Computed values

A neutral S vacancy defect (site 1 of 2) in Zn6S2Se3Te (#8) (supercell of 36 atoms) was studied in DD-PBE0, where its theoretical largest gap near EF equals 2.252 eV and its theoretical occupied-unoccupied gap equals 2.252 eV. Within MGGAC, a neutral Si vacancy (site 1 of 3) in Ge3Si3N8 (Cc) (28-atom cell) is found to have a theoretical largest gap near EF of 2.520 eV and a theoretical occupied-unoccupied gap of 0.000 eV. S on the F site (2-fold site) in Rb2CrF5 (#123) (site fraction 1/20) was studied in hybrid DFT (HSE06), where its theoretical largest gap near EF equals 2.389 eV, its theoretical occupied-unoccupied gap equals 1.960 eV, its cell spin magnetic moment equals 1 μ_B and its highest spin magnetic moment among all atomic sites equals 2.548 μ_B. Within HISS, As on the S site (site 2 of 2) in a sheet of ZrS2I2 (site fraction 1/12) is found to have a theoretical largest gap near EF of 1.488 eV, a theoretical occupied-unoccupied gap of 1.488 eV, a cell spin magnetic moment of 1 μ_B and a highest spin magnetic moment among all atomic sites of 0.204 μ_B. Vanadium on the Be site (next to 4 Te) in Be2Hg2STe3 (#25) (site fraction 1/8) was studied in hybrid DFT (HSE06), where its theoretical largest gap near EF equals 0.848 eV, its theoretical occupied-unoccupied gap equals 0.848 eV, its cell spin magnetic moment equals 3 μ_B and its highest spin magnetic moment among all atomic sites equals 2.656 μ_B. Within LAK, a neutral O vacancy defect (next to 1 Ge and 2 Hf) in Hf2SnGeO8 (#12) (supercell of 36 atoms) is found to have a theoretical largest gap near EF of 2.494 eV and a theoretical occupied-unoccupied gap of 2.494 eV. Within DFT (PBEsol), a neutral H interstitial defect in K2Sb2SeTe3 (#1) (supercell of 32 atoms) is found to have a theoretical largest gap near EF of 0.455 eV and a theoretical occupied-unoccupied gap of 0.000 eV. Within B1WC, a neutral Se vacancy defect (site 2 of 8) in ordered In0.75Ga0.25Se (#1) (supercell of 32 atoms) is found to have a theoretical largest gap near EF of 1.110 eV and a theoretical occupied-unoccupied gap of 1.110 eV.